{"formula": "BaIrZnIn2", "sg": "No. 123", "case": "iridium-193 Mössbauer spectra", "xc": "r2SCAN", "isomeric shift of iridium referred to Ir metal [mm/s]": -0.16}
{"formula": "VNiIr2", "sg": "No. 123", "case": "iridium-193 Mössbauer spectra", "xc": "r2SCAN", "isomeric shift of iridium referred to Ir metal [mm/s]": 0.94}
{"formula": "Ca2CoRh2Ir2B4", "sg": "No. 69", "case": "iridium-193 Mössbauer spectra", "xc": "r2SCAN", "isomeric shift of iridium referred to Ir metal [mm/s]": 0.99}
{"formula": "IrPdGe2", "sg": "No. 26", "case": "iridium-193 Mössbauer spectra", "xc": "r2SCAN", "isomeric shift of iridium referred to Ir metal [mm/s]": -0.65}
{"formula": "SrIrGa3", "sg": "No. 63", "case": "iridium-193 Mössbauer spectra", "xc": "r2SCAN", "isomeric shift of iridium referred to Ir metal [mm/s]": 0.30}
{"formula": "Fe4RhIr", "sg": "No. 12", "case": "iridium-193 Mössbauer spectra", "xc": "r2SCAN", "isomeric shift of iridium referred to Ir metal [mm/s]": 0.31}
{"formula": "Rh5Ir", "sg": "No. 38", "case": "iridium-193 Mössbauer spectra", "xc": "r2SCAN", "isomeric shift of iridium referred to Ir metal [mm/s]": 0.57}
{"formula": "W2RhIr2B5", "sg": "No. 44", "case": "iridium-193 Mössbauer spectra", "xc": "r2SCAN", "isomeric shift of iridium referred to Ir metal [mm/s]": 0.02}